PBE run on Ag2ZrWS6 (R3) finished: mean electron effective mass = 0.51 electron masses
HSE06@PBE run on wurtzite BP (P63mc), at 10 GPa finished: calculated band gap = 1.32 eV [observed: BP (zinc blende, F-43m) at ambient pressure: band gap = 2.0 eV]